Calculated properties

DFT-PBEsol predicts that Mg2HgZn2Te5 (space group Imm2) has a volume of 31.3 Å³/atom. optB88-vdW gives the (110) surface plane of tetragonal V2Ir3Zn (space group P4/mmm) (film thickness 7.9 Å) (remark: doubtful: it includes the strain energy of another functional's geometry) a surface energy of 2.74 J/m2. PBEsol0 gives monoclinic Pb4Sn3Se2Te5 (space group Cm) (remark: doubtful) a theoretical widest gap near the Fermi level of 0.904 eV and a theoretical gap between filled and empty levels of 0.904 eV. DFT (LDA) gives the (11-20) surface plane of hexagonal KScO2 (space group P63/mmc) (film thickness 8.0 Å) (remark: doubtful: it includes the strain energy of another functional's geometry) a surface energy of 1.24 J/m2.